First-principles data

[r2SCAN+D3(BJ)-ATM] hexagonal RbLuO2 [P63/mmc]: theoretical Eg (direct) = 4.152 eV